DFT-HSE06 run on CsSrP in P4/nmm finished: assured valence-band density of states effective mass at the HSE06 level = 2.18 mₑ
DFT-HSE06 run on Ag2BeSnSe4 in I-42m, tetragonal finished: assured valence-band density of states effective mass at the HSE06 level = 0.42 mₑ
DFT-HSE06 run on Ca3Ga2N4 in C2/c finished: assured valence-band density of states effective mass at the HSE06 level = 0.89 mₑ
DFT-HSE06 run on GeIBr in P-3m1, trigonal finished: assured valence-band density of states effective mass at the HSE06 level = 5.79 mₑ, in-plane averaged mh* at the HSE06 level = 2.099 mₑ
DFT-HSE06 run on wurtzite gallium nitride finished: assured valence-band density of states effective mass at the HSE06 level = 2.36 mₑ
DFT-HSE06 run on ThPtSn in F-43m finished: assured valence-band density of states effective mass at the HSE06 level = 0.75 mₑ